Simulation summary

Au₃AgGe (#15) by LDA → average volume per atom 16.8 Å3/atom
YScNb3C4 (Cm) by HSE06 → calculated band gap 0.00 eV
LiMgRh8Zn2Ga4 (I4/mmm) by r2SCAN → near-Fermi-level density of states (DOS, window half-width ≈ 0.4 eV) 0.363 states/eV per atom
CaPb₂NAs (#123) by r2SCAN → average volume per atom 23.5 Å3/atom
W₂VSi₆ (#71), under 16 GPa pressure by PET-OMAD-S (machine-learned potential) → average volume per atom 12.2 Å3/atom
CuV₂ (#164) by MS2 → near-Fermi-level density of states (DOS, window half-width ≈ 0.2 eV) 1.189 states/eV per atom
LuNb2Al4 (I4/mmm) by PBEsol → average volume per atom 17.9 Å3/atom
La4Co4AlGa (C2) by PET-OMat-S (machine-learned potential) (remark: without LO-TO splitting) → ω_max(Γ) 282 cm⁻¹
CO₂ (carbon dioxide) (#136), under 3 GPa pressure by HSE06+D3 → (V − V0)/V0 -18.72 %
IrFe₄ (#87), biaxially strained by -2.4% in the (100) plane by PBEsol → total magnetic moment per atom 1.98 μ_B/atom
ordered GaP₀.₄As₀.₂Sb₀.₄ (#119) by PBEsol → Hill shear modulus 39.52 GPa, E_Hill 98.84 GPa, stiffness matrix element C11 127.5 GPa, stiffness matrix element C12 23.67 GPa, stiffness matrix element C13 47.25 GPa
VLaS₄ (#88) by evGW@r²SCAN → calculated direct gap Eg,dir 2.549 eV